First-principles data

dissociation of gas-phase TiBr2⁺ into TiBr⁺ and Br by ωB97M-V//ωB97X-D3(BJ) (remark: not checked against measurements) → dissociation energy at 0 K 3.08 eV
InGaZnO4 (P2/m), Ga-site Si next to O-site N, with its cations ordered, in its lowest form at each charge by hybrid DFT (HSE06) (remark: not checked against measurements) → (+1/0) donor level above the valence band 1.54 eV, rate of change with pressure of ET − EV for the (+1/0) level -16 meV/GPa, pressure coefficient of the depth of the (+1/0) charge transition level below the conduction band edge 39 meV/GPa
reaction Ru(tmm)(CO)3* → Ru(CO)3* + tmm* on Ru(0001) precovered with 3.8 NH per nm², 1.59 nm² cell, tmm: trimethylenemethane by r²SCAN+rVV10//rev-vdW-DF2 (remark: the same calculation in rev-vdW-DF2 missed its lab check on clean surfaces' barriers; the barrier may be too high, as the path starts above the reactants' lowest state; DFT didn't follow the whole path) → transition-state energy referenced to the vapor-phase reactant -2.46 eV
amorphous ternary oxide containing indium and zinc in a mole ratio of 1 to 3, Zn atom (bonded to 4 O; to 3 O without the defect; 3.89 Å from the defect) at interstitial H (charge -1; as a hydroxyl; nearest metals Zn at 2.4 Å, In at 2.5 Å, Zn at 2.6 Å, In at 2.6 Å and Zn at 2.8 Å) by LAK on r²SCAN geometries (remark: such values missed their lab check; a learned potential made the glass; metals trap two of the electrons, and in HSE06 such forms are almost never as stable as charge +1; includes a lasting rearrangement of the glass) → ⁶⁷Zn C_Q -23.4 MHz
vapor-phase oxidative addition (OA) step MoCl4 + NH3 → MoH(NH2)Cl4 by transition-state theory with Eckart tunneling on CCSD(T)//ωB97X-D3(BJ) (remark: the same calculation in ωB97M-V missed its lab check on rates; needs a change of spin, so may be far slower; may be far slower at low pressure; its basis overbinds saddles with such heavy atoms, so the barrier is probably too low) → log10 of the high-pressure-limit rate constant (cm³ molecule⁻¹ s⁻¹) for the singlet pathway at 100 °C -34.5, log10 of the high-pressure-limit rate constant (cm³ molecule⁻¹ s⁻¹) for the singlet pathway at 200 °C -30.1, log10 of the high-pressure-limit rate constant (cm³ molecule⁻¹ s⁻¹) for the singlet pathway at 300 °C -27.2, log10 of the high-pressure-limit rate constant (cm³ molecule⁻¹ s⁻¹) for the singlet pathway at 400 °C -25.1
gaseous cyclo[C(C(CH2)(CH3))CHCHC(CH3)CHCH], 10 Pa in 100 Pa of N2 by unimolecular rate theory on ωB97M-V//PBE0-D3(BJ) (remark: this method missed its lab check on main-group rates; faster routes may be missing) → upper-limit log10 k_tot (k_tot in s⁻¹), single-step unimolecular dissociation, all channels, 100 °C -35.0, upper-limit log10 k_tot (k_tot in s⁻¹), single-step unimolecular dissociation, all channels, 200 °C -24.1, upper-limit log10 k_tot (k_tot in s⁻¹), single-step unimolecular dissociation, all channels, 300 °C -16.9, upper-limit log10 k_tot (k_tot in s⁻¹), single-step unimolecular dissociation, all channels, 400 °C -11.9, temperature for an upper-limit total one-step unimolecular decomposition rate of 0.01 s⁻¹ 745 °C
gas-phase reaction La(iBu)3 → La(iBu)2 + iBu by PBE0-D3(BJ) → La-C bond distance to the departing ligand in the reactant complex 2.474 Å, total bond order to the leaving ligand (Wiberg-Mayer analysis) 0.79, relaxed force constant of the bond that breaks 119 N/m, net charge on the dissociating ligand in the undissociated reactant from Bader analysis -0.60 e, electronic dissociation energy with fragments kept at their geometries in the reactant 314 kJ/mol
InTaSe2 (P-6m2), r2SCAN structure by LAK (remark: the lattice has imaginary phonons at 295 K in one or more functionals) → (ρ₀λ)_a, constant mean free path 18.4 ×10⁻¹⁶ Ω m², c-axis ρ₀λ figure of merit in the constant-mean-free-path approximation 36.1 ×10⁻¹⁶ Ω m², ratio λ/⟨σ⟩ of mean free path to direction-averaged conductivity (constant λ) 22.0 ×10⁻¹⁶ Ω m²
P–P pair (neutral atoms, isolated), lowest electronic state found, the interaction energy over the bare nuclei's repulsion by scalar-relativistic r²SCAN (remark: not checked against measurements) → screening function φ(0.125 Å) 0.437, screening function φ(0.15 Å) 0.384, screening function φ(0.2 Å) 0.298, screening function φ(0.25 Å) 0.234, screening function φ(0.3 Å) 0.189, screening function φ(0.35 Å) 0.158
the aqueous cleavage of the Ge-Te bond of GeH2(OH)-TeGeH3 (a cluster model of GeTe) by HBr, 3 further explicit waters, etchant at 1 mol/L, its parts already together, direct path with no adduct by ωB97M-V/SMD//B3LYP-D4 (remark: this method missed its lab check) → G_rel of the reactant complex (RC) at 25 °C, with the infinitely separated reactants set to zero 12.0 kJ/mol, G(product complex) − G(separated reactants) at 25 °C 43.3 kJ/mol
Ir(CH3C(O)CHC(CH2)O)* on Al/Ir-terminated IrAl(110) by rev-vdW-DF2 → shortest interfacial Ir–Al bond, adsorbate Ir to surface Al 2.27 Å, shortest bond between an Ir atom of the adsorbate and an Ir atom of the surface 2.58 Å, shortest interfacial O–Al bond, adsorbate O to surface Al 1.88 Å, shortest interfacial C–Ir bond, adsorbate C to surface Ir 2.20 Å, shortest interfacial O–Ir bond, adsorbate O to surface Ir 2.26 Å, Ir–C bond length in the adsorbate 2.13 Å
a (001) superlattice of rutile TiO2 and HfO2, 3 and 3 cation planes in turn, stress-free, space group Pm by HSE06 on r²SCAN+rVV10 geometries (remark: not checked against measurements; functionals give different space groups) → calculated electronic band gap 3.88 eV
the reaction AlH3Br* → AlH2Br* + H* on Al-terminated Al3Ti(110) by rev-vdW-DF2 (remark: this method missed its lab check) → ETS − EIS, with the adsorbed reactant as initial state 0.10 eV
Rh2Si (Pnma), (010) surface, axes: 5.5 × 3.9 × 7.4 Å by RPBE//rev-vdW-DF2 (remark: not checked against measurements) → specific surface energy 1.76 J/m2
the third intermediate in the aqueous cleavage of the Si-N bond of Si(NHSiH3)2F-NHSiH3 (a cluster model of silicon nitride) by water (helped by HF), 3 further explicit waters, etchant at 1 mol/L, associative path; at this point: adduct by B3LYP-D4/C-PCM → Si–N(leaving group) distance 2.000 Å, length of the new Si-O bond 1.688 Å, angle between the newly bound group and the leaving group at the reaction center 85 deg
clean 2×1-reconstructed Si(001) surface containing rebonded SB steps, reaction GeH2(g) → GeH2* (addition to dangling bonds; the Ge atom bridges the two sites) at the two atoms of the upper terrace's last dimer (bare Si and bare Si), 4.73 nm² cell by r²SCAN+rVV10 (remark: not checked against measurements; other bonds change too; the product isn't quite the equation's; the steps were kept buckled, though a level form with spins is lower in some methods) → reaction energy relative to the separated reactants -2.86 eV
the aqueous reaction NH3 + Ge(OH)2(GeH3)2 → GeH4 + Ge(OH)2(NH2)(GeH3), undissociated molecules at 1 mol/L in pure water, no explicit solvent by ωB97M-V/C-PCM//B3LYP-D4 (remark: checked against only a few measurements) → free-energy change ΔG from reactants to products at 25 °C 4.6 kJ/mol
wurtzite CoO(0001) with 5.7 bridging OH per nm² (a model of cobalt's native oxide), inhibitor layer of pyridine (bound by pyridine → pyridine*), 1.40 nm² cell, 0.7 molecules per nm² by transition-state theory on r²SCAN+rVV10 (remark: this method missed its lab check on layers' densities and losses; this layer may not form) → log10 of the rate constant for non-dissociative desorption in s⁻¹ at 150 °C 6.3, log10 of the rate constant for non-dissociative desorption in s⁻¹ at 250 °C 8.3, log10 of the rate constant for non-dissociative desorption in s⁻¹ at 350 °C 9.7, log10 of the rate constant for non-dissociative desorption in s⁻¹ at 450 °C 10.6
In4AsP3 (P-43m), P-site Se, an ordered alloy by r²SCAN+rVV10 with HSE06 band edges (remark: this method missed its lab check) → most positive stable charge state 1 e, lowest stable charge state 0.00 e
the gas-phase dissociation SnPhCl3⁻ → SnPhCl2 + Cl⁻ by ωB97M-V//ωB97X-D3(BJ) (remark: not checked against measurements) → dissociation energy at 0 K 2.05 eV
RuAl(110) (clean surface), surface Ru atom (bonded to 6 Al and 4 Ru, and to Ti of the adsorbate; 0.1 Å below the adsorbate-free surface's top heavy atom) beside intact adsorbed TiBr4, coverage 1.00 per nm² by r²SCAN on r²SCAN+rVV10 geometries (remark: partly dissociated, with a bond stretched by over 18%; at best metastable, as a reacted form is lower) → ground-state QTAIM charge of Ru -1.89 e, atoms-in-molecules (AIM) charge on Ru with the core vacancy present and its charge counted -1.81 e
monoclinic HfO2(-111) fluorinated to 18.3 F atoms/nm², surface O atom (bonded to 3 Hf; 4.7 Å below the adsorbate-free surface's top heavy atom; one of 3 alike) beside intact adsorbed aniline, coverage 0.76 per nm² by PBEsol ΔSCF on r²SCAN+rVV10 geometries (remark: its lab check passed, but had no case like this; the surface is metastable, as it has a lower form; a bond of the surface opens) → O 1s BE (vs. E_vac of the adsorbate-free surface, one-point calibration to experiment) 537.37 eV, EB(O 1s) − EB(substrate O 1s) -0.46 eV
gas-phase reaction ZnMe(OiPr) → ZnHMe + Me2CO by transition-state theory on ωB97M(2)//PBE0-D3(BJ) (remark: not checked against measurements) → decadic logarithm of k∞ in s⁻¹ at a temperature of 200 °C -2.5, decadic logarithm of k∞ in s⁻¹ at a temperature of 300 °C 0.3, decadic logarithm of k∞ in s⁻¹ at a temperature of 400 °C 2.3
amorphous InGaZnO_x (In/Ga/Zn molar ratio 5/1/3), O atom (bonded to 3 In and 1 Zn; 3.83 Å from the defect) at interstitial H (charge -1; as H on metal; nearest metals Zn at 1.7 Å, In at 1.8 Å, Zn at 2.6 Å, Zn at 3.1 Å and Ga at 3.2 Å) by DFT (r2SCAN) (remark: such values missed their lab check; a learned potential made the glass; usually not the lowest form at this charge) → ¹⁷O quadrupolar coupling constant C_Q -2.29 MHz, quadrupolar asymmetry parameter ηQ 0.84